First-principles data

Compound; Symmetry; Case; Theory; Remark; Result
HfSeH2; R3m; neutral H vacancy (site 2 of 2), 32-atom cell; BLYP; -; theoretical energy of the lowest unoccupied state relative to the highest occupied state 0.000 eV
Bi3SbSTe5; Cm; neutral Te vacancy (site 3 of 5), 30-atom cell; rVV10; -; theoretical energy of the lowest unoccupied state relative to the highest occupied state 0.132 eV
Hg₃PI₃; Pm; Tl substitutional on Hg (2-fold site), substituted fraction x = 1/12; B3PW91; -; "theoretical energy of the lowest unoccupied state relative to the highest occupied state 1.061 eV; net magnetic moment of the simulation cell (spin only) 1 Bohr magnetons; largest atomic spin magnetic moment 0.222 Bohr magnetons"
GeSi₁₁; C222; neutral Si vacancy defect (site 1 of 5), supercell size: 24 atoms; vdW-DF-cx; -; theoretical energy of the lowest unoccupied state relative to the highest occupied state 0.000 eV
ZrTi₂O₆; C2; neutral O vacancy defect (site 2 of 3), supercell size: 36 atoms; DD-r2SCANH; -; theoretical energy of the lowest unoccupied state relative to the highest occupied state 3.838 eV
CrAl; Pnma; neutral Cr vacancy defect (next to 8 Al and 6 Cr), supercell size: 32 atoms; MN12-SX; doubtful: the moment doesn't fit the electron count, so bands are partly filled on this k-mesh; "theoretical energy of the lowest unoccupied state relative to the highest occupied state 0.000 eV; net magnetic moment of the simulation cell (spin only) 5.5 Bohr magnetons; largest atomic spin magnetic moment 3.366 Bohr magnetons"
In4P2AsSb; Pmm2; O substituting for P (site 3 of 3), 1 in 8; vdW-DF2; -; theoretical energy of the lowest unoccupied state relative to the highest occupied state 0.000 eV
In₇P₂As₄Sb; R3m; -; HISS; -; theoretical energy of the lowest unoccupied state relative to the highest occupied state 0.030 eV
ZrPtS₃Se; P3m1; Sb substitutional on S (site 3 of 3), substituted fraction x = 1/12; LDA; -; theoretical energy of the lowest unoccupied state relative to the highest occupied state 0.000 eV
Cu₂CdSiSe₄; Pmn2₁; Ru substitutional on Cd, substituted fraction x = 1/4; PBEsol; -; theoretical energy of the lowest unoccupied state relative to the highest occupied state 0.000 eV
normal spinel MgAl₂O₄; -; Cu substitutional on Mg, substituted fraction x = 1/8; HSE06; -; "theoretical energy of the lowest unoccupied state relative to the highest occupied state 3.293 eV; net magnetic moment of the simulation cell (spin only) 1 Bohr magnetons; largest atomic spin magnetic moment 0.826 Bohr magnetons"
SrCaSn₂O₆; Pmn2₁; Na substitutional on Ca, substituted fraction x = 1/4; DD-PBE0; -; theoretical energy of the lowest unoccupied state relative to the highest occupied state 0.000 eV
In5Ga3Te2Se6; P1; Cl substituting for Se (site 3 of 6), 1 in 12; rVV10; -; theoretical energy of the lowest unoccupied state relative to the highest occupied state 0.000 eV
Cd₃Hg₂SeTe₄; R3m; neutral Cd vacancy defect (next to 4 Te), supercell size: 40 atoms; SOGGA; -; theoretical energy of the lowest unoccupied state relative to the highest occupied state 0.000 eV
pavonite (AgBi₃S₅); -; Cd substitutional on Bi (site 1 of 3), substituted fraction x = 1/18; HSE06; doubtful: a missing or small moment may come from starting with too little spin, or none; theoretical energy of the lowest unoccupied state relative to the highest occupied state 0.000 eV
HfPtGe; Pnma; neutral Ge vacancy defect, supercell size: 24 atoms; rev-vdW-DF2; -; theoretical energy of the lowest unoccupied state relative to the highest occupied state 0.000 eV
InAl₃PAs₃; P3m1; N substitutional on P (next to 3 Al and 1 In), substituted fraction x = 1/6; PBEsol; -; theoretical energy of the lowest unoccupied state relative to the highest occupied state 0.066 eV
Cd₂HgSSe₂; P3m1; Sb substitutional on Se (next to 1 Cd and 3 Hg), substituted fraction x = 1/8; r2SCAN+D3(BJ)-ATM; doubtful: the moment doesn't fit the electron count, so bands are partly filled on this k-mesh; theoretical energy of the lowest unoccupied state relative to the highest occupied state 0.000 eV
Y₃BiO₆; R3̄; Ge substitutional on Bi (site 2 of 2), substituted fraction x = 1/4; PBE0-1/3; -; "theoretical energy of the lowest unoccupied state relative to the highest occupied state 2.509 eV; net magnetic moment of the simulation cell (spin only) 1 Bohr magnetons; largest atomic spin magnetic moment 0.295 Bohr magnetons"
CdSn₃Se₄; R3̄m; neutral Se vacancy defect (next to 3 Cd and 3 Sn), supercell size: 32 atoms; HSEsol; -; theoretical energy of the lowest unoccupied state relative to the highest occupied state 0.054 eV
ScSbTe; I4/mmm; neutral Sb vacancy, 30-atom cell; r²SCAN; -; theoretical energy of the lowest unoccupied state relative to the highest occupied state 0.000 eV
Cd₃S₂Te; P6₃mc; -; vdW-DF-cx; -; theoretical energy of the lowest unoccupied state relative to the highest occupied state 0.044 eV
Bi₂O₂Te; I4/mmm; Pb substitutional on Bi, substituted fraction x = 1/10; rev-vdW-DF2; -; theoretical energy of the lowest unoccupied state relative to the highest occupied state 0.000 eV
NiCr2TiO6; R3; Bi substituting for Ti, 1 in 4; GW (G₀W₀@HSE06); -; theoretical energy of the lowest unoccupied state relative to the highest occupied state 2.293 eV
Li2CuAsS4; I-42m; Cl substituting for S, 1 in 20; PBEsol; -; theoretical energy of the lowest unoccupied state relative to the highest occupied state 0.000 eV
Hg₂GeTe₄; I4̄; -; PBEsol; -; theoretical energy of the lowest unoccupied state relative to the highest occupied state 0.016 eV
Hf2Sn2S7Se; Pm; Al substituting for Sn (next to 4 S and 2 Se), 1 in 4; rVV10; -; theoretical energy of the lowest unoccupied state relative to the highest occupied state 0.000 eV
SnSb₂Te₄; R3̄m; Mo substitutional on Sn, substituted fraction x = 1/4; LDA; doubtful: the moment doesn't fit the electron count, so bands are partly filled on this k-mesh; theoretical energy of the lowest unoccupied state relative to the highest occupied state 0.000 eV
chalcopyrite ZnSiP₂; I4̄2d; Rh substitutional on Zn, substituted fraction x = 1/8; r²SCAN; -; theoretical energy of the lowest unoccupied state relative to the highest occupied state 0.000 eV
ordered HgS₀.₅Se₀.₅; I4̄2d; neutral Hg vacancy defect, supercell size: 32 atoms; r2SCAN+D4; -; theoretical energy of the lowest unoccupied state relative to the highest occupied state 0.000 eV
Pb₅Sn₂Se₇; C2/m; P substitutional on Se (site 4 of 4), substituted fraction x = 1/14; HSE06; -; theoretical energy of the lowest unoccupied state relative to the highest occupied state 0.000 eV
KLiSO4; P63; Cl substituting for O (2-fold site), 1 in 24; r²SCAN; doubtful; theoretical energy of the lowest unoccupied state relative to the highest occupied state 1.541 eV